Computed values

Formula; Symmetry; Theory; Remark; Energy of mixing from MoO2 and WO2 in the Fm-3m structure [meV/atom]
MoW3O8; Pm-3m; PBEsol; doubtful: the cell and its end members may not have kept one structure; -83.82